Simulation summary

## Na₂SrCdSb₂ (sodium strontium cadmium antimonide) (space group P4̄m2)
GGA-PBEsol results
lowest ω_opt(Γ) (< 0 if imaginary): 40.14 cm-1

## Mg4SSe2Te (space group I-42m)
PET-OMat-S (machine-learned potential) results
lowest ω_opt(Γ) (< 0 if imaginary): 70.16 cm-1

## ordered Sc₂Mg₀.₅Zn₀.₅Ga (space group P4/mmm)
SevenNet-0 (machine-learned potential) results
lowest ω_opt(Γ) (< 0 if imaginary): 52.80 cm-1

## carbon dioxide phase III
LDA results
lowest ω_opt(Γ) (< 0 if imaginary): 78.98 cm-1